Crystal  Symmetry  System  Method  Remark  Substitution energy [eV]
TaZnAl2  No. 123  Sn-on-Ta substitution, 1/8 substitution  PBEsol  -  2.0
CuMn5S8  No. 119  Ge-on-Mn substitution (4-fold site), 1/10 substitution  r²SCAN  doubtful  1.5
MgScGa  P31m  Cd substituting for Ga (next to 6 Mg and 3 Sc), 1 in 9  LDA  doubtful: it includes the strain energy of another functional's geometry  0.6
Hf3SnO8  No. 3  Ta-on-Hf substitution (site 1 of 3), 1/6 substitution  LDA  doubtful: it includes the strain energy of another functional's geometry  3.0
MgFeBi2O6  No. 146  Sc-on-Mg substitution, 1/4 substitution  LDA  doubtful: it includes the strain energy of another functional's geometry  -2.2
4Hb-TaS2  -  Pd-on-Ta substitution (site 1 of 2), 1/12 substitution  r2SCAN-L  doubtful: it includes the strain energy of another functional's geometry  3.0
ScGeO  P4/nmm  Se substituting for O, 1 in 8  LDA  doubtful: it includes the strain energy of another functional's geometry  7.0
Ag3NO3Se  No. 161  Bi-on-Ag substitution, 1/12 substitution  HSE06  -  0.8